DFT results

Compound & Symmetry & Case & Method & Shortest Ti–N bond length at peak stress among bonds present in the unstrained crystal [Å] & Maximum Ti–N bond length at peak stress (bonds as defined in the unstrained crystal) [Å] \\
\hline
TiN & Fm-3m & in shear on (001) along [110], other stresses relaxed & r2SCAN & 2.08 & 2.29 \\